Calculated properties

According to r²SCAN+rVV10, KIn5Sb5 (R-3m) has a computed band gap of 0.00 eV. According to r2SCAN, ErY2CuO6 (P1) has a volume of 12.7 Å³ per atom.